## ZrPtSi (P63mc), (10-10) surface, 10.9 Å film
PBEsol results
remark: doubtful: the cells may differ in a second way, such as a distortion that only some of them made, so their differences needn't come from the stated change
DOS within ~0.2 eV of EF: 0.773 states/eV per atom

## Fe2O3 (R-3c), Co_Fe, substituted fraction x = 1/16
HSE06 results
total magnetic moment per cell: 47 μB
maximum site-projected spin moment: 4.129 μB

## La4YAu5 (P4/mmm)
r²SCAN results
cell length a: 3.724 Å
length of lattice vector c: 18.77 Å
ρ: 10.39 g cm⁻³
mean nearest-neighbour distance: 3.207 Å
minimum distance between any two atoms: 3.099 Å

## wolframite-type NiMoO4 (P2/c), Ca substituting for Mo, 1 in 4
r2SCAN+rVV10 results
remark: not the ground state
total magnetic moment per cell: 4 μB
maximum site-projected spin moment: 0.983 μB

## Na2PbMnCl6 (R3), Se_Cl (site 1 of 2), substituted fraction x = 1/24
LDA results
computed maximum gap around the Fermi energy: 1.108 eV
computed energy separation between the highest filled and lowest empty states: 0.173 eV

## ordered Sr0.5Ca0.5Ga2 (F-43m), neutral V_Sr, 48 atoms per supercell, pure elements as reference
PBEsol results
ΔEf: 1.70 eV

## RuCo2Al3 (P4/mmm)
MACE-MPA-0 (machine-learned potential) results
formation energy per atom: -0.62 eV/atom

## Lu2ScCuO6 (P-1)
HSE06 results
mean Sc–neighbor distance (6 nearest neighbors): 2.137 Å

## PdAu5In2 (Pbam), Zn substituting for In, 6.25% Zn
PBEsol results
DOS within ~0.4 eV of EF: 0.347 states/eV per atom

## YRhAl4Ge2 (R-3m)
HSEsol results
DOS within ~0.2 eV of EF: 0.188 states/eV per atom

## Ag4TiTe4 (I-42m)
r²SCAN results
cell length a: 6.454 Å
length of lattice vector c: 12.70 Å

## Zr8Sn, thin film exposing the (110) face, t_film ≈ 14 Å, surface ∥ parent {100}_cubic, outermost Zr → Ti
r²SCAN results
DOS within ~0.2 eV of EF: 0.984 states/eV per atom
spin polarization ratio near the Fermi energy: 21.34 %
maximum site-projected spin moment: 1.540 μB